First-principles data

r2SCAN gives AlMgNaO$_{3}$ in C2/c an avg. NN distance at the Al site (3 neighbors) of 1.701 Å.